Simulation summary

Task: estimate the r2SCAN+D3(BJ) result for HfSe2Te2Zr [Cm].
Answer: cell length a 14.61 Å, b-axis length 3.871 Å, length of lattice vector c 6.706 Å, volumetric mass density 6.730 g cm⁻³, mean nearest-neighbour distance 2.737 Å and ∠(a, c) of the conventional cell 117.3 deg

Q: What does PBEsol give for BiCsInK [R3m]?
A: The m_e* is 0.44 mₑ.

Q: What does HLE17 give for NbS2Se4V2 [P3m1] (spins alternating (11-20) planes)?
A: The highest spin magnetic moment among all atomic sites is 1.284 Bohr magnetons.

Q: What does LAK give for Rb2SnClBr5 [I4mm]?
A: The reflectance (589 nm) is 9.265 %, the RI at 589 nm is 1.875, the imaginary part of the refractive index at 589 nm is 0.000, the RI at 193 nm is 2.233 and the imaginary part of the refractive index at 193 nm is 0.921.

Q: What does rVV10 give for C8H26Al2N4 [P-1] (remark: doubtful: the cell isn't fully relaxed)?
A: The formation energy per atom is -0.2 eV per atom.

Task: estimate the LDA result for Mn3TaZr2 [P4/mmm] (+1.6% uniaxial strain along [001]).
Answer: total magnetic moment per atom 0.0 μB per atom

Q: What does LDA give for RuTa2W2 [I4/mmm]?
A: The volume is 16 A^3/atom.

Task: estimate the GW (G0W0 from r2SCAN) result for MgTiCl6 [R-3].
Answer: computed energy band gap 4.1 eV

Task: estimate the r²SCAN result for TaVSi [P4/nmm].
Answer: volumetric mass density 9.900 g cm⁻³, mean nearest-neighbour distance 2.541 Å, cell length a 3.536 Å, length of lattice vector c 6.975 Å and average of the 5 shortest interatomic distances from the Ta site 2.616 Å

Task: estimate the r2SCAN+D3(BJ) result for C9H5N [P-1] (+3% biaxial strain in the (010) plane).
Answer: cell length a 3.873 Å, b-axis length 8.745 Å, length of lattice vector c 10.46 Å, volumetric mass density 1.241 g cm⁻³, mean nearest-neighbour distance 1.147 Å and shortest center-to-vertex distance in the H coordination polyhedron 1.077 Å

Q: What does HSE06 give for a 2D form of MoS4Sn (+1.6% biaxial strain in its plane)?
A: The electron affinity is 5.9 eV.

Q: What does SCAN+rVV10 give for FNbO3Tl2 [I4mm] (-1% uniaxial strain along [100])?
A: The hole effective mass m_h* harmonically averaged over directions is 1.673 mₑ.